Calculated properties

| formula | space group | method | remark | result |
|---|---|---|---|---|
| Cu₂PbCl₆ | R3, rhombohedral | rVV10 | - | elastic modulus C33 23.33 GPa; elastic modulus C44 4.68 GPa; ν_H 0.365 |
| Lu₃BiO₃ | C2/m, monoclinic | MACE-MPA-0 (machine-learned potential) | doubtful: it relaxed to a cell whose proportions differ from the given one's by over 8% | Debye temperature Θ_D from the average sound velocity 238.7 K |